HISS predicts that oxygen interstitial in low-density a-InGaZnO4 with a density of 4.75 g cm⁻³ (at a site where it rests at charge 0 as a peroxide ion, with O bonded to Ga at 1.94 Å, Zn at 2.21 Å, and O bonded to Ga at 2.05 Å, In at 2.21 Å, Fermi level at the conduction band minimum, against ½O2) (remark: a learned potential made the glass; not checked against measurements, and a related check on crystals missed; a single hole may be bound too weakly; one site in one model; includes a lasting rearrangement of the glass) has an energy required to form the defect in charge state -1 of -0.94 eV.